Relaxed structures from a DFT study of the reaction S-S + H2O → S-OH + H-S of one molecule with one S-S bond in amorphous GeS2

They can include metastable forms, forms that only their symmetry keeps from distorting, and reference structures, such as a clean host or a free molecule. Many lattices were held, and may come from another functional. Learned potentials proposed many of the starting structures, and made any amorphous part.

A cell of the film with the gas or its products, at a minimum along the reaction's path (34 Ge, 2 H, 1 O and 68 S atoms), relaxed in r2SCAN+rVV10:
105
Lattice="14.9965 0.2922 0.1177 0.3114 13.8391 -0.1146 0.1406 -0.1104 13.7035" pbc="T T T"
S 12.051 0.273 0.247
Ge 11.672 5.219 0.366
S 3.341 3.619 0.471
Ge 1.709 1.629 0.562
S 12.603 10.373 0.579
S 1.579 9.972 0.684
S 8.642 1.815 0.935
S 6.187 5.618 0.9
S 9.597 5.424 1.124
O 8.37 11.246 1.056
S 3.124 13.817 1.215
Ge 14.939 4.833 1.497
H 8.94 11.914 1.493
Ge 12.488 12.367 1.49
Ge 10.524 0.912 1.73
S 15.025 2.639 1.921
S 8.321 9.907 2.04
Ge 4.826 4.304 2.081
Ge 9.33 3.507 2.222
S 12.961 5.522 2.181
S 4.752 8.854 2.244
S 14.45 12.591 2.538
S 1.46 5.58 2.64
S 5.213 2.218 2.735
H 8.537 6.861 2.739
Ge 5.884 7.002 2.654
S 10.67 12.801 2.726
S 5.747 12.314 2.776
S 14.284 8.795 2.943
S 11.165 2.575 3.061
Ge 6.356 10.194 3.078
S 7.813 7.526 3.674
S 8.024 4.228 3.847
S 4.544 5.627 3.83
Ge 14.351 10.829 3.905
Ge 0.357 6.962 4.021
Ge 6.717 2.522 4.358
S 7.828 0.623 4.552
Ge 6.497 12.973 4.768
S 1.119 11.037 4.998
S 12.417 11.073 4.953
S 12.139 7.229 5.243
S 2.052 7.563 5.332
S 6.188 9.898 5.314
S 13.882 6.254 5.555
S 7.593 11.32 5.784
S 4.661 13.592 5.87
Ge 12.414 9.249 6.224
S 1.376 1.258 6.308
S 5.926 3.251 6.317
Ge 1.106 9.29 6.364
S 9.499 2.938 6.541
S 12.904 2.437 6.633
S 10.421 9.777 7.079
S 2.859 4.449 7.272
Ge 7.579 2.509 7.619
S 9.303 6.258 7.563
S 14.188 9.197 7.61
S 2.635 10.1 7.734
Ge 14.594 1.521 7.794
Ge 11.094 2.213 7.899
Ge 2.28 2.411 7.998
Ge 5.431 13.809 7.959
S 14.471 13.212 8.129
S 7.315 0.38 8.194
S 10.519 0.171 8.501
Ge 9.884 8.2 8.527
S 4.65 7.161 8.94
S 5.374 11.888 9.089
S 3.918 1.467 9.206
Ge 3.073 5.596 9.165
S 0.457 2.491 9.293
Ge 2.933 8.548 9.302
Ge 9.271 4.971 9.379
S 7.481 3.662 9.528
S 1.34 6.977 9.488
S 7.98 8.829 9.454
Ge 12.681 13.418 9.505
S 11.238 3.806 9.555
S 11.677 7.817 9.778
Ge 14.825 11.157 10.325
S 12.421 11.391 10.262
S 12.941 1.313 10.844
S 3.341 4.123 10.822
S 8.689 12.272 10.809
S 3.103 9.932 11.036
Ge 6.441 12.34 11.066
Ge 8.335 10.118 11.254
S 9.051 5.81 11.435
Ge 10.9 2.262 11.574
Ge 10.594 7.411 11.658
S 14.902 8.869 11.986
S 1.836 1.272 12.142
S 6.286 10.316 12.073
S 5.394 0.217 12.284
S 15.068 12.477 12.328
Ge 2.071 8.681 12.548
Ge 3.483 13.134 12.542
Ge 2.585 5.054 12.711
S 9.767 9.2 12.669
S 0.389 4.877 12.885
S 12.455 3.324 13.016
S 3.521 7.032 13.005
S 12.271 7.01 13.032
Ge 14.791 10.631 13.44

A cell of the film after the reaction (34 Ge, 2 H, 1 O and 68 S atoms), relaxed in r2SCAN+rVV10:
105
Lattice="14.9965 0.2922 0.1177 0.3114 13.8391 -0.1146 0.1406 -0.1104 13.7035" pbc="T T T"
S 12.011 0.231 0.268
H 7.506 11.306 0.317
Ge 11.658 5.185 0.367
S 3.323 3.61 0.487
Ge 1.68 1.635 0.556
S 12.639 10.349 0.601
S 1.606 9.971 0.69
S 6.16 5.605 0.905
S 8.595 1.728 0.965
S 9.565 5.342 1.08
O 8.108 11.446 1.083
S 3.083 13.806 1.189
Ge 14.92 4.833 1.511
Ge 12.489 12.341 1.525
Ge 10.47 0.812 1.768
S 14.994 2.634 1.913
S 8.154 10.034 1.955
Ge 4.815 4.282 2.096
Ge 9.307 3.437 2.209
S 12.935 5.508 2.19
S 4.669 8.806 2.308
S 14.483 12.572 2.53
S 5.186 2.191 2.738
S 1.452 5.553 2.663
H 8.517 6.864 2.662
Ge 5.865 6.984 2.664
S 10.68 12.716 2.757
S 5.511 12.268 2.897
S 14.313 8.786 2.96
S 11.133 2.516 3.058
Ge 6.249 10.182 3.123
S 7.82 7.528 3.617
S 8.003 4.189 3.827
S 4.555 5.594 3.858
Ge 14.395 10.826 3.912
Ge 0.371 6.951 4.044
Ge 6.697 2.488 4.356
S 7.777 0.571 4.546
Ge 6.437 12.946 4.803
S 1.171 11.025 4.998
S 12.466 11.078 4.971
S 12.158 7.233 5.27
S 2.075 7.543 5.351
S 6.207 9.839 5.359
S 13.895 6.245 5.577
S 7.587 11.299 5.773
S 4.629 13.568 5.951
Ge 12.454 9.255 6.239
S 1.371 1.274 6.315
S 5.906 3.233 6.31
Ge 1.145 9.285 6.37
S 9.479 2.93 6.54
S 12.891 2.454 6.642
S 10.454 9.791 7.085
S 2.872 4.445 7.293
Ge 7.56 2.519 7.623
S 9.277 6.278 7.564
S 14.228 9.199 7.624
S 2.673 10.095 7.744
Ge 14.584 1.533 7.796
Ge 11.079 2.212 7.903
Ge 2.271 2.414 8.015
Ge 5.43 13.822 8.012
S 14.482 13.222 8.126
S 7.312 0.394 8.219
S 10.526 0.159 8.49
Ge 9.895 8.21 8.517
S 4.677 7.147 8.948
S 3.895 1.466 9.249
Ge 3.092 5.59 9.186
S 5.388 11.903 9.161
S 0.442 2.506 9.297
Ge 2.966 8.543 9.311
Ge 9.248 4.984 9.38
S 7.987 8.886 9.431
S 7.444 3.693 9.52
S 1.366 6.982 9.501
Ge 12.69 13.411 9.498
S 11.203 3.802 9.567
S 11.683 7.804 9.771
Ge 14.853 11.163 10.346
S 12.444 11.386 10.266
S 12.935 1.306 10.843
S 3.343 4.121 10.847
S 8.721 12.338 10.813
S 3.158 9.915 11.054
Ge 6.473 12.413 11.1
Ge 8.391 10.171 11.211
S 9.017 5.86 11.423
Ge 10.902 2.238 11.598
Ge 10.6 7.418 11.655
S 14.921 8.882 11.99
S 1.818 1.297 12.134
S 6.387 10.399 12.175
S 5.406 0.269 12.326
S 15.085 12.483 12.346
Ge 3.469 13.164 12.516
Ge 2.088 8.679 12.554
S 9.828 9.265 12.622
Ge 2.58 5.054 12.732
S 0.382 4.9 12.904
S 12.477 3.319 12.996
S 3.528 7.025 13.022
S 12.239 7.007 13.067
Ge 14.811 10.638 13.463

A cell of the film after the reaction (34 Ge, 2 H, 1 O and 68 S atoms), relaxed in r2SCAN+rVV10:
105
Lattice="14.2272 -0.506 -0.2694 -0.4962 14.2241 -0.0402 -0.2698 -0.0432 13.937" pbc="T T T"
Ge 9.926 1.558 0.134
Ge 12.791 3.229 0.202
Ge 2.506 8.94 0.166
Ge 6.868 1.509 0.26
S 8.621 10.153 0.731
S 13.582 1.212 0.793
S 4.753 1.618 0.832
S -0.096 5.427 1.116
S 8.692 6.409 1.135
S 11.869 8.656 1.268
S 10.916 3.31 1.371
Ge 11.04 6.172 1.533
S 5.764 8.187 1.503
S 5.456 11.94 1.57
S 8.305 1.175 1.828
S 5.448 5.014 1.941
Ge 7.989 8.312 1.904
S -0.311 12.203 2.117
S 2.673 9.503 2.346
Ge 4.87 9.956 2.438
Ge 4.537 3.082 2.516
S 2.335 2.77 2.594
Ge 12.574 10.241 2.793
S 2.034 6.318 3.621
S 10.71 10.986 3.736
Ge 1.225 11.43 3.702
Ge 5.892 12.345 3.702
S 11.414 6.314 3.844
S 13.61 3.431 3.935
S 8.052 12.755 3.884
S 12.256 0.099 4
Ge 1.593 4.184 4.149
Ge 6.205 4.97 4.063
S 8.31 8.538 4.09
S 8.386 4.744 4.38
S -0.244 9.744 4.413
S 4.577 13.972 4.421
S 5.511 2.901 4.505
S 5.325 10.364 4.569
Ge 9.449 6.697 4.684
Ge 11.44 12.485 5.212
Ge 13.303 1.642 5.259
S 5.394 6.635 5.313
Ge 3.206 6.233 5.511
S 1.056 1.111 5.949
S 8.303 1.359 6.01
Ge 8.075 13.362 6.009
S 2.584 4.188 6.148
S 13.164 11.702 6.415
S 11.68 2.279 6.647
Ge 4.744 13.539 6.597
S 9.529 7.416 6.834
S 2.518 7.875 6.885
S 2.866 12.394 6.879
S 9.96 12.677 6.906
S 13.07 5.843 6.953
S 6.512 12.304 7.187
O 1.697 1.608 7.379
S 7.066 4.113 7.603
Ge 7.182 1.905 7.837
S 13.107 13.194 7.835
S 5.085 1.106 7.922
Ge 12.486 3.911 7.926
Ge 11.241 6.599 7.995
H 1.454 0.962 8.078
S 5.782 8.384 8.232
Ge 3.81 7.482 8.649
H 12.362 12.541 8.753
S 3.844 5.288 9
S 10.746 4.685 9.086
S 0.878 10.934 9.096
Ge 2.701 12.209 9.078
S -0.092 3.351 9.267
Ge 5.943 4.687 9.445
S 12.036 8.226 9.362
S 8.647 9.336 9.411
S 8.448 1.341 9.617
S 4.638 11.558 9.985
S 2.626 -0.081 10.072
Ge 6.933 8.101 10.107
S 2.728 8.33 10.403
S 5.23 2.95 10.669
S 7.313 5.96 10.671
Ge 10.372 8.822 10.719
S 0.254 11.152 11.036
S 13.429 -0.121 11.192
Ge 4.151 9.79 11.24
Ge 7.047 1.819 11.255
S 0.055 6.225 11.294
Ge -0.238 4.041 11.35
Ge 0.553 13.349 11.395
S 11.978 3.135 11.979
S 6.075 8.982 11.962
S 10.949 10.567 12.03
S 6.47 0.039 12.446
S 9.767 7.444 12.372
S 1.417 3.094 12.5
S 7.82 3.059 13.003
S 3.269 10.601 13.118
Ge 0.299 1.272 13.21
Ge 0.551 6.605 13.407
S 1.224 13.812 13.483
S 0.082 8.778 13.64
Ge 10.124 9.268 13.654
S 2.766 6.758 13.797

A cell of the film with the gas or its products, at a minimum along the reaction's path (34 Ge, 2 H, 1 O and 68 S atoms), relaxed in r2SCAN+rVV10:
105
Lattice="14.9965 0.2922 0.1177 0.3114 13.8391 -0.1146 0.1406 -0.1104 13.7035" pbc="T T T"
Ge 11.638 5.227 0.238
S 3.301 3.663 0.28
Ge 1.726 1.663 0.424
S 12.524 10.377 0.366
S 1.521 9.967 0.505
S 6.176 5.566 0.641
S 8.51 1.904 0.772
S 3.196 13.86 1.027
S 9.606 5.489 1.061
Ge 12.321 12.364 1.28
Ge 14.921 4.842 1.369
Ge 10.335 0.88 1.558
S 15.045 2.647 1.798
Ge 4.793 4.343 1.882
S 4.956 8.9 1.924
Ge 9.273 3.553 2.079
S 12.931 5.48 2.061
S 14.283 12.612 2.344
Ge 5.985 6.987 2.391
S 10.44 12.714 2.427
S 1.426 5.612 2.517
S 5.131 2.275 2.632
S 6.055 12.26 2.576
S 8.366 9.295 2.705
S 14.197 8.806 2.764
S 11.032 2.5 2.932
Ge 6.342 10.145 3.153
S 7.881 7.469 3.513
S 4.577 5.726 3.603
S 7.967 4.317 3.701
Ge 14.224 10.85 3.71
Ge 0.296 7.005 3.863
Ge 6.65 2.623 4.233
S 7.821 0.748 4.418
Ge 6.548 13.046 4.618
S 12.281 11.072 4.749
S 0.988 11.1 4.797
S 12.08 7.245 5.102
S 1.993 7.648 5.153
S 13.839 6.302 5.423
S 6.028 10.023 5.376
S 4.651 13.67 5.616
S 7.513 11.394 5.767
S 1.296 1.291 6.089
Ge 12.33 9.281 6.063
S 5.854 3.348 6.19
Ge 1.032 9.368 6.182
S 9.429 3.035 6.423
S 12.84 2.539 6.512
S 10.349 9.809 6.957
S 2.645 4.514 7.081
S 14.115 9.266 7.434
Ge 7.504 2.601 7.492
S 9.301 6.295 7.469
S 2.578 10.201 7.522
Ge 14.518 1.492 7.582
Ge 5.38 13.871 7.731
Ge 11.022 2.268 7.764
Ge 2.2 2.438 7.787
S 14.351 13.202 7.879
S 7.257 0.458 8.023
S 10.45 0.217 8.334
Ge 9.806 8.254 8.426
S 4.568 7.191 8.706
S 5.306 11.958 8.879
S 3.898 1.565 8.959
Ge 2.934 5.68 8.966
Ge 2.891 8.632 9.078
S 0.427 2.334 9.152
Ge 9.202 5.014 9.289
S 1.26 7.127 9.273
S 7.877 8.85 9.324
Ge 12.618 13.444 9.324
S 7.392 3.731 9.413
H 13.352 5.934 9.423
S 11.15 3.823 9.454
H 14.224 4.664 9.569
S 11.574 7.966 9.74
O 14.086 5.556 9.929
S 12.364 11.429 10.107
Ge 14.777 11.185 10.182
S 3.184 4.18 10.608
S 8.65 12.297 10.58
S 12.902 1.331 10.667
S 3.067 9.991 10.839
Ge 6.401 12.443 10.835
Ge 8.236 10.167 11.098
S 8.985 5.846 11.348
Ge 10.873 2.256 11.468
Ge 10.5 7.469 11.611
S 14.833 8.929 11.789
S 6.208 10.468 11.933
S 5.367 0.347 12.014
S 1.792 1.311 12.002
S 15.016 12.513 12.18
Ge 2.011 8.733 12.33
Ge 3.486 13.204 12.346
Ge 2.497 5.098 12.532
S 9.563 9.228 12.608
S 0.312 4.925 12.766
S 3.463 7.073 12.764
S 12.44 3.359 12.852
S 12.19 7.068 12.961
Ge 14.728 10.666 13.286
S 12.036 0.189 13.779

A cell of the film with the gas or its products, at a minimum along the reaction's path (34 Ge, 2 H, 1 O and 68 S atoms), relaxed in r2SCAN+rVV10:
105
Lattice="14.9965 0.2922 0.1177 0.3114 13.8391 -0.1146 0.1406 -0.1104 13.7035" pbc="T T T"
S 11.9 0.297 0.184
Ge 11.627 5.26 0.327
S 3.341 3.637 0.385
S 12.462 10.363 0.529
Ge 1.726 1.717 0.601
S 1.427 9.859 0.712
S 6.17 5.569 0.78
S 8.524 1.939 0.87
S 9.605 5.529 1.174
S 2.839 0.053 1.344
Ge 14.931 4.967 1.405
Ge 12.302 12.372 1.409
Ge 10.345 0.912 1.661
S 0.092 2.509 1.882
Ge 4.798 4.331 2.018
S 12.93 5.54 2.124
S 4.926 8.892 2.07
Ge 9.286 3.584 2.181
S 1.454 5.911 2.337
Ge 5.967 6.984 2.534
S 14.27 12.61 2.469
S 10.424 12.756 2.546
S 6.042 12.261 2.705
S 5.151 2.266 2.766
S 8.339 9.296 2.847
S 11.054 2.537 3.022
S 14.032 8.8 3.075
Ge 6.314 10.145 3.289
S 4.553 5.71 3.734
S 7.862 7.469 3.657
S 7.984 4.323 3.818
Ge 14.185 10.895 3.892
Ge 0.289 6.935 3.976
Ge 6.684 2.617 4.354
H 0.402 3.662 4.369
S 7.845 0.735 4.529
Ge 6.556 13.049 4.743
S 12.246 11.196 4.931
S 11.809 7.468 4.997
S 0.955 11.104 4.974
O 0.449 4.25 5.149
S 14.166 5.62 5.217
S 1.969 7.648 5.257
S 6 10.034 5.513
S 4.671 13.688 5.751
S 7.503 11.388 5.893
H 11.195 6.893 6.062
Ge 12.206 9.347 6.138
S 1.369 1.242 6.268
S 5.908 3.34 6.318
Ge 0.949 9.32 6.299
S 9.482 3.039 6.528
S 12.888 2.5 6.597
S 2.848 4.521 7.206
S 10.323 9.933 7.186
S 14.015 9.136 7.486
Ge 7.565 2.581 7.604
S 9.247 6.37 7.598
Ge 14.579 1.56 7.747
S 2.44 10.148 7.712
Ge 11.083 2.295 7.873
Ge 2.259 2.479 7.907
Ge 5.089 0.039 7.984
S 7.288 0.444 8.148
S 14.44 13.261 8.09
S 10.497 0.263 8.491
Ge 9.76 8.329 8.586
S 4.554 7.253 8.878
S 5.303 11.962 9.015
S 3.898 1.538 9.116
Ge 3.024 5.641 9.107
S 0.454 2.545 9.227
Ge 2.803 8.592 9.26
Ge 9.258 5.033 9.393
S 1.254 6.98 9.448
S 7.476 3.711 9.525
S 11.236 3.891 9.534
S 7.827 8.887 9.487
Ge 12.669 13.487 9.479
S 11.536 8 9.866
Ge 14.76 11.183 10.344
S 12.36 11.477 10.256
S 12.95 1.379 10.809
S 3.334 4.159 10.752
S 8.6 12.321 10.78
S 2.987 9.97 11.007
Ge 6.343 12.45 10.998
Ge 8.186 10.188 11.274
Ge 10.904 2.299 11.539
S 8.986 5.849 11.451
Ge 10.468 7.498 11.727
S 14.793 8.896 11.929
S 6.147 10.471 12.091
S 5.294 0.343 12.186
S 1.717 1.296 12.188
S 15.007 12.465 12.373
Ge 1.96 8.694 12.508
Ge 2.546 5.075 12.626
Ge 3.42 13.194 12.554
S 0.353 4.835 12.768
S 9.51 9.221 12.768
S 3.464 7.068 12.878
S 12.434 3.376 12.977
S 12.187 7.083 13.029
Ge 14.67 10.611 13.453

A cell of the film after the reaction (34 Ge, 2 H, 1 O and 68 S atoms), relaxed in r2SCAN+rVV10:
105
Lattice="14.9965 0.2922 0.1177 0.3114 13.8391 -0.1146 0.1406 -0.1104 13.7035" pbc="T T T"
S 11.912 0.312 0.159
Ge 11.632 5.242 0.332
S 3.327 3.618 0.375
Ge 1.708 1.664 0.541
S 12.466 10.375 0.472
S 1.434 9.864 0.678
S 8.525 1.937 0.841
S 6.154 5.563 0.769
S 9.607 5.522 1.17
S 3.159 13.848 1.151
Ge 14.931 4.882 1.431
Ge 12.306 12.376 1.367
Ge 10.346 0.908 1.631
S 0.096 2.418 1.843
Ge 4.786 4.311 1.999
S 12.93 5.484 2.136
S 4.895 8.875 2.082
Ge 9.279 3.573 2.166
S 1.42 5.856 2.374
S 14.264 12.614 2.442
Ge 5.943 6.967 2.53
S 10.42 12.744 2.495
S 5.149 2.243 2.738
S 6.02 12.243 2.704
S 8.316 9.277 2.83
S 11.043 2.521 3.011
S 14.018 8.821 3.008
Ge 6.296 10.127 3.288
S 7.843 7.451 3.644
S 4.539 5.68 3.724
S 7.971 4.306 3.8
Ge 0.225 6.946 3.945
Ge 14.166 10.899 3.862
Ge 6.678 2.592 4.329
S 7.843 0.714 4.511
Ge 6.553 13.031 4.735
S 11.722 7.538 4.911
S 0.948 11.089 4.939
S 12.241 11.226 4.918
S 1.935 7.629 5.219
O 0.358 4.401 5.322
S 14.079 5.757 5.312
S 6 10.019 5.514
S 4.673 13.672 5.754
S 7.507 11.372 5.88
H 11.123 6.938 5.969
H 0.949 4.683 6.054
Ge 12.18 9.367 6.107
S 1.374 1.237 6.257
S 5.907 3.311 6.296
Ge 0.934 9.308 6.266
S 9.481 3.029 6.507
S 12.888 2.508 6.577
S 2.895 4.465 7.216
S 10.323 9.947 7.202
S 13.993 9.135 7.449
Ge 7.568 2.569 7.585
S 9.256 6.372 7.585
Ge 14.573 1.559 7.722
S 2.431 10.134 7.676
Ge 11.084 2.285 7.851
Ge 2.269 2.415 7.926
Ge 5.415 13.851 7.866
S 7.298 0.434 8.143
S 14.442 13.259 8.071
S 10.499 0.249 8.46
Ge 9.77 8.324 8.585
S 4.537 7.235 8.853
S 5.332 11.936 9.008
S 3.908 1.498 9.133
Ge 3.005 5.637 9.112
S 0.448 2.547 9.208
Ge 2.787 8.583 9.226
Ge 9.255 5.027 9.377
S 1.231 6.969 9.405
S 7.465 3.713 9.497
S 11.229 3.88 9.513
S 7.834 8.861 9.494
Ge 12.667 13.482 9.458
S 11.542 7.991 9.872
S 12.365 11.472 10.237
Ge 14.763 11.18 10.306
S 3.308 4.148 10.742
S 12.941 1.38 10.782
S 8.636 12.288 10.767
S 2.992 9.949 10.976
Ge 6.382 12.437 10.984
Ge 8.197 10.163 11.28
S 8.997 5.821 11.446
Ge 10.892 2.296 11.519
Ge 10.473 7.475 11.732
S 14.797 8.887 11.902
S 1.756 1.284 12.119
S 6.16 10.472 12.093
S 5.339 0.343 12.153
S 15.03 12.466 12.328
Ge 1.961 8.681 12.484
Ge 3.459 13.185 12.476
Ge 2.526 5.055 12.633
S 0.34 4.807 12.788
S 9.503 9.186 12.781
S 3.455 7.049 12.857
S 12.426 3.367 12.955
S 12.194 7.067 13.037
Ge 14.68 10.615 13.412

A cell of the film with the gas or its products, at a minimum along the reaction's path (34 Ge, 2 H, 1 O and 68 S atoms), relaxed in r2SCAN+rVV10:
105
Lattice="13.7177 0.3392 -0.3942 0.3244 13.7285 0.0822 -0.3886 0.0841 14.7193" pbc="T T T"
Ge 4.41 10.223 -0.06
S 12.756 10.125 -0.017
S 13.131 2.548 0.082
S 10.077 8.113 0.126
S 2.246 10.674 0.129
Ge 5.047 7.505 0.443
S 2.982 6.592 0.636
S 6.935 6.396 0.781
S 10.384 4.538 0.907
Ge 8.692 13.287 0.924
Ge 8.701 3.131 1.224
Ge 11.927 8.638 1.34
S 9.409 11.279 1.324
S 2.53 0.345 1.44
S 9.979 1.122 1.39
S 4.489 3.463 1.438
S 13.048 6.685 1.376
S 6.522 0.521 1.652
S 5.211 9.262 1.797
S 13.25 13.053 2.116
Ge 0.457 1.065 2.268
Ge 3.438 5.219 2.308
S 11.239 3.981 2.679
S 7.692 3.727 3.109
Ge 11.619 13.854 3.274
S 1.667 4.404 3.406
S 9.363 6.902 3.355
S 11.852 9.377 3.454
Ge 0.449 6.247 3.698
S 4.93 6.183 3.677
Ge 6.46 0.345 3.861
Ge 9.507 4.767 3.921
S 1.654 8.076 4.128
S 4.635 1.559 4.189
S 6.244 11.941 4.209
S 10.465 12.192 4.188
S 11.853 1.76 4.609
Ge 11.113 7.584 4.559
S 12.793 6.17 5.021
Ge 3.62 7.454 5.007
S 8.105 1.157 5.143
S 4.063 9.701 5.267
Ge 9.486 13.075 5.982
S 9.736 4.46 6.113
S 0.259 12.137 6.101
S 6.884 6.916 6.239
Ge 12.427 0.446 6.327
Ge 4.702 1.814 6.387
Ge 6.286 11.902 6.416
S 10.256 8.156 6.54
S 2.552 2.283 6.681
S 6.172 3.492 6.814
S 3.378 6.292 6.899
Ge 8.927 6.394 6.958
S 4.963 10.164 7.064
S 8.38 11.462 7.056
Ge 5.454 5.552 7.327
S 10.93 13.617 7.557
S 5.918 13.819 7.611
S 13.389 1.691 7.897
S 1.474 9.355 8.012
Ge 1.028 11.528 8.103
Ge 1.883 1.03 8.402
S 2.888 12.654 8.579
S 13.487 4.94 8.847
S 10.4 3.153 9.047
S 9.141 6.365 9.174
S 13.326 11.867 9.448
S 5.439 5.992 9.519
S 12.214 8.395 9.578
Ge 0.254 9.401 9.896
S 2.761 2.247 10.032
Ge 12.135 3.854 10.242
Ge 7.444 5.314 10.219
S 7.18 3.101 10.408
Ge 13.279 6.59 10.353
S 9.399 13.788 10.456
Ge 9.231 2.263 10.704
S 1.71 6.892 11.03
S 13.014 1.991 11.098
S 1.529 8.845 11.636
S 11.868 5.497 11.724
Ge 2.36 1.626 12.154
S 7.948 6.269 12.199
S 9.468 10.77 12.252
Ge 9.756 12.958 12.492
S 1.711 13.388 12.562
S 9.962 2.879 12.708
S 4.582 5.204 12.729
Ge 11.865 1.735 13.024
Ge 11.212 9.025 12.997
S 4.381 1.647 13.132
S 1.577 3.47 13.189
O 13.389 7.517 13.156
S 4.505 8.656 13.225
S 11.767 13.268 13.356
S 7.91 13.713 13.501
Ge 6.579 5.264 13.641
H 13.472 6.71 13.69
Ge 3.648 3.577 13.964
H 0.243 7.838 13.978
S 7.019 3.126 14.151
S 4.805 12.283 14.161
Ge 8.149 10.087 14.255
Ge 2.634 12.839 14.529

A cell of the film with the gas or its products, at a minimum along the reaction's path (34 Ge, 2 H, 1 O and 68 S atoms), relaxed in r2SCAN+rVV10:
105
Lattice="13.7177 0.3392 -0.3942 0.3244 13.7285 0.0822 -0.3886 0.0841 14.7193" pbc="T T T"
S 12.742 10.04 -0.037
S 13.078 2.49 0.055
S 10.022 8.064 0.111
Ge 4.328 10.258 0.063
Ge 4.976 7.504 0.39
S 2.937 6.567 0.635
S 2.241 10.839 0.556
S 6.901 6.434 0.706
S 10.382 4.46 0.898
Ge 8.682 13.227 0.948
Ge 8.688 3.067 1.208
S 13.093 6.634 1.238
Ge 11.9 8.531 1.312
S 9.395 11.209 1.345
S 9.971 1.047 1.404
S 4.583 3.493 1.429
S 2.54 0.541 1.492
S 6.511 0.479 1.654
S 5.231 9.205 1.811
S 13.287 12.993 2.094
Ge 0.4 1.074 2.283
Ge 3.456 5.2 2.288
S 11.237 3.909 2.671
S 7.68 3.675 3.09
S 9.348 6.83 3.34
Ge 11.653 13.753 3.276
S 1.684 4.351 3.357
S 11.844 9.289 3.41
Ge 0.443 6.183 3.601
S 4.928 6.167 3.675
Ge 6.442 0.317 3.867
Ge 9.502 4.696 3.906
S 1.622 8.018 4.104
S 4.643 1.566 4.207
S 6.181 11.922 4.202
S 10.504 12.094 4.197
Ge 11.109 7.501 4.53
S 11.911 1.621 4.63
S 12.794 6.081 4.927
Ge 3.596 7.422 4.992
S 8.127 1.088 5.123
S 3.969 9.681 5.287
Ge 9.488 12.995 5.966
S 9.735 4.385 6.095
S 6.895 6.873 6.227
S 0.348 11.965 6.262
Ge 4.697 1.781 6.412
Ge 6.254 11.864 6.407
Ge 12.784 14.021 6.438
S 10.292 8.062 6.53
S 2.544 2.23 6.717
S 6.171 3.455 6.845
S 3.375 6.262 6.892
Ge 8.932 6.32 6.941
S 8.351 11.382 7.013
S 4.897 10.153 7.062
Ge 5.45 5.524 7.317
S 10.922 13.512 7.555
S 5.928 13.78 7.611
S 13.352 1.642 7.876
Ge 1.06 11.498 8.344
Ge 1.849 1.046 8.482
S 13.189 4.901 8.622
S 1.678 9.38 8.611
S 2.875 12.7 8.819
S 10.304 3.056 9.063
S 9.141 6.283 9.156
S 5.441 5.975 9.507
S 13.212 11.928 9.529
S 12.184 8.397 9.576
S 2.597 2.347 10.108
Ge 12.049 3.814 10.205
Ge 7.428 5.253 10.203
Ge 13.23 6.512 10.161
Ge 0.156 9.463 10.273
S 7.11 3.046 10.435
S 9.326 13.697 10.465
Ge 9.149 2.175 10.724
S 1.667 6.56 10.91
S 12.997 1.981 11.07
S 11.939 5.492 11.689
H 1.477 7.142 12.12
Ge 2.275 1.648 12.227
S 7.954 6.21 12.174
S 9.457 10.671 12.266
S 0.759 9.947 12.368
Ge 9.749 12.883 12.494
S 9.928 2.803 12.704
S 4.562 5.184 12.708
S 1.632 13.414 12.701
Ge 11.846 1.676 12.989
Ge 11.135 9.004 12.978
S 4.34 1.633 13.121
O 0.877 8.537 13.247
S 4.29 8.748 13.241
S 1.546 3.475 13.319
S 11.771 13.196 13.31
S 7.895 13.605 13.514
Ge 6.562 5.236 13.615
Ge 3.649 3.566 13.978
H 0.238 8.64 13.998
S 7 3.091 14.135
S 4.744 12.29 14.201
Ge 8.089 10.033 14.303
Ge 2.623 12.936 14.666
